Computed values

Task: estimate the SevenNet-l3i5 (machine-learned potential) result for neutral mercury on the sulfur site (5-fold site) in tetragonal Ba2CuHgS4 (P4/mmm) (32-atom cell, from the pure elements) (remark: doubtful).
Answer: E_form 1.64 eV

Task: estimate the PBE+D3 result for a neutral vacancy on the cadmium sublattice in trigonal CdMgO3Zn (P3m1) (24-atom cell, from the pure elements) (remark: doubtful: it includes the strain energy of another functional's geometry).
Answer: E_form 4.20 eV